| Formula | Case | Theory | Remark | Decadic logarithm of the uptake rate ratio r(Ru(0001))/r(TiO2) at 150 °C | Decadic logarithm of the uptake rate ratio r(Ru(0001))/r(TiO2) at 250 °C | Decadic logarithm of the uptake rate ratio r(Ru(0001))/r(TiO2) at 350 °C |
|---|---|---|---|---|---|---|
| Ru(0001) (clean) vs. a-TiO2 (4.1 OH nm⁻²) | initial uptake of bis(ethylcyclopentadienyl)ruthenium after the inhibitor 3-hexyne (100 Pa; a full layer wherever it stays), under 10 Pa of precursor | transition-state theory on rev-vdW-DF2//r²SCAN+rVV10 (no better than guessing on published processes) | this method missed its lab check on sticking probabilities; first steps on ideal surfaces, not a film's selectivity; one patch of a glass that a learned potential made; this approach missed its lab check on selectivity; uptake on Ru(0001) is rough; uptake on TiO2 is rough | -5.7 | -5.5 | -5.0 |